Formula  Symmetry  Theory  Remark  Result
Al$_{3}$PAs$_{2}$  P6$_{3}$mc  GFN1-xTB (tight binding)  -  elastic constant C44 24.90 GPa; Poisson's ratio (Hill average) 0.303; Vickers hardness (empirical estimate) 4.687 GPa; longitudinal speed of sound in a polycrystal 5.707 km/s; transverse speed of sound in a polycrystal 3.035 km/s; elastic Debye temperature 363.1 K
Hf$_{2}$Zr$_{3}$Ga  P4/mmm  PET-OMat-S (machine-learned potential)  -  elastic constant C44 64.39 GPa; Poisson's ratio (Hill average) 0.325; longitudinal speed of sound in a polycrystal 3.985 km/s; transverse speed of sound in a polycrystal 2.029 km/s; elastic Debye temperature 242.7 K
Pb$_{2}$SnS$_{2}$Se  I4/mmm  PET-MAD-S 1.6 (machine-learned potential)  -  elastic constant C44 13.44 GPa; Poisson's ratio (Hill average) 0.297; longitudinal speed of sound in a polycrystal 3.550 km/s; transverse speed of sound in a polycrystal 1.906 km/s; elastic Debye temperature 211.4 K
CaAu$_{2}$In  Fm$\bar{3}$m  DFT (PBEsol)  -  elastic constant C44 28.33 GPa; Poisson's ratio (Hill average) 0.377; longitudinal speed of sound in a polycrystal 3.081 km/s; transverse speed of sound in a polycrystal 1.371 km/s; elastic Debye temperature 167.9 K
ordered PtS$_{0.5}$Se$_{0.5}$  P$\bar{4}$m2  PET-OMAD-S (machine-learned potential)  -  elastic constant C44 19.48 GPa; Poisson's ratio (Hill average) 0.404; longitudinal speed of sound in a polycrystal 3.726 km/s; transverse speed of sound in a polycrystal 1.495 km/s; elastic Debye temperature 186.5 K
La$_{6}$BiO$_{12}$  R$\bar{3}$  MACE-MPA-0 (machine-learned potential)  -  elastic constant C44 42.19 GPa; Poisson's ratio (Hill average) 0.332; longitudinal speed of sound in a polycrystal 5.116 km/s; transverse speed of sound in a polycrystal 2.564 km/s; elastic Debye temperature 335.2 K
Rh$_{3}$Cd  P6$_{3}$/mmc  PET-MAD-S 1.6 (machine-learned potential)  -  elastic constant C44 45.26 GPa; Poisson's ratio (Hill average) 0.442; longitudinal speed of sound in a polycrystal 4.269 km/s; transverse speed of sound in a polycrystal 1.373 km/s; elastic Debye temperature 188.6 K
Zr3W3Ge2Si  P-62m  MACE-MPA-0 (machine-learned potential)  -  elastic constant C44 103.5 GPa; Poisson's ratio (Hill average) 0.286; longitudinal speed of sound in a polycrystal 5.338 km/s; transverse speed of sound in a polycrystal 2.924 km/s; elastic Debye temperature 376.0 K
NaBVO$_{4}$  I$\bar{4}$  MACE-MPA-0 (machine-learned potential)  -  elastic constant C44 13.67 GPa; Poisson's ratio (Hill average) 0.335; longitudinal speed of sound in a polycrystal 5.391 km/s; transverse speed of sound in a polycrystal 2.685 km/s; elastic Debye temperature 384.2 K
RuNiCuGa  F$\bar{4}$3m  DFT (PBEsol)  -  elastic constant C44 121.2 GPa; Drude plasma energy (mean over directions) 4.729 eV; resistivity times mean free path, ρλ (mean over directions) 6.937 10⁻¹⁶ Ω m²; Poisson's ratio (Hill average) 0.359
TiWInC  P-6m2  PET-OMAD-S (machine-learned potential)  -  elastic constant C44 90.34 GPa; Poisson's ratio (Hill average) 0.273; longitudinal speed of sound in a polycrystal 5.103 km/s; transverse speed of sound in a polycrystal 2.853 km/s; elastic Debye temperature 389.2 K
ZnCd$_{3}$STe$_{3}$  P3m1  DFT-LDA  -  elastic constant C44 13.43 GPa; Poisson's ratio (Hill average) 0.376; longitudinal speed of sound in a polycrystal 3.391 km/s; transverse speed of sound in a polycrystal 1.513 km/s; elastic Debye temperature 164.1 K
Mo$_{3}$In  P4/mmm  PET-MAD-S 1.6 (machine-learned potential)  doubtful: it relaxed to a cell whose proportions differ from the given one's by over 8%  elastic constant C44 75.06 GPa; Poisson's ratio (Hill average) 0.341; longitudinal speed of sound in a polycrystal 5.031 km/s; transverse speed of sound in a polycrystal 2.472 km/s; elastic Debye temperature 321.5 K
Mn$_{3}$Pt$_{2}$  P4/mmm  PET-OMat-S (machine-learned potential)  not the ground state  elastic constant C44 83.99 GPa; Poisson's ratio (Hill average) 0.333; longitudinal speed of sound in a polycrystal 4.254 km/s; transverse speed of sound in a polycrystal 2.126 km/s; elastic Debye temperature 290.6 K
LiIn$_{2}$NbO$_{6}$  R3  SevenNet-0+D3(BJ) (machine-learned potential)  -  elastic constant C44 33.26 GPa; Poisson's ratio (Hill average) 0.304; longitudinal speed of sound in a polycrystal 4.809 km/s; transverse speed of sound in a polycrystal 2.552 km/s; elastic Debye temperature 368.9 K
Ti$_{3}$VC$_{2}$As$_{2}$  P3m1  PET-OMAD-S (machine-learned potential)  -  elastic constant C44 158.9 GPa; Poisson's ratio (Hill average) 0.257; longitudinal speed of sound in a polycrystal 7.133 km/s; transverse speed of sound in a polycrystal 4.082 km/s; elastic Debye temperature 581.2 K
CaCdAgIn  F$\bar{4}$3m  DFT (PBEsol)  -  elastic constant C44 34.11 GPa; Poisson's ratio (Hill average) 0.348
ordered ZnSe$_{0.5}$Te$_{0.5}$  P3m1  MACE-MPA-0 (machine-learned potential)  -  elastic constant C44 17.70 GPa; Poisson's ratio (Hill average) 0.310; longitudinal speed of sound in a polycrystal 3.815 km/s; transverse speed of sound in a polycrystal 2.000 km/s; elastic Debye temperature 222.6 K
Mg2LaBiO6  R-3  SevenNet-l3i5 (machine-learned potential)  -  elastic constant C44 55.93 GPa; Poisson's ratio (Hill average) 0.281; longitudinal speed of sound in a polycrystal 5.828 km/s; transverse speed of sound in a polycrystal 3.215 km/s; elastic Debye temperature 440.4 K
CdInSbSe  R3m  PET-OMAD-S (machine-learned potential)  -  elastic constant C44 16.83 GPa; Poisson's ratio (Hill average) 0.309; longitudinal speed of sound in a polycrystal 3.506 km/s; transverse speed of sound in a polycrystal 1.843 km/s; elastic Debye temperature 194.3 K
WRh$_{4}$Al$_{3}$  P4/mmm  PET-OMat-S (machine-learned potential)  -  elastic constant C44 139.5 GPa; Poisson's ratio (Hill average) 0.264; longitudinal speed of sound in a polycrystal 6.096 km/s; transverse speed of sound in a polycrystal 3.452 km/s; elastic Debye temperature 476.3 K
MgTiIrRh  F$\bar{4}$3m  BEEF-vdW  -  elastic constant C44 92.22 GPa; Drude plasma energy (mean over directions) 1.899 eV; resistivity times mean free path, ρλ (mean over directions) 63.17 10⁻¹⁶ Ω m²; Poisson's ratio (Hill average) 0.279; longitudinal speed of sound in a polycrystal 5.346 km/s; transverse speed of sound in a polycrystal 2.960 km/s
Pd$_{7}$Co  Fm$\bar{3}$m  DFT (PBEsol)  -  elastic constant C44 101.1 GPa; largest spin moment on one atom 2.194 μB; Poisson's ratio (Hill average) 0.343; longitudinal speed of sound in a polycrystal 5.048 km/s; transverse speed of sound in a polycrystal 2.469 km/s; elastic Debye temperature 341.0 K
MgScCu  I4mm  PET-OMat-S (machine-learned potential)  -  elastic constant C44 43.07 GPa; Poisson's ratio (Hill average) 0.271; longitudinal speed of sound in a polycrystal 5.084 km/s; transverse speed of sound in a polycrystal 2.851 km/s; elastic Debye temperature 354.3 K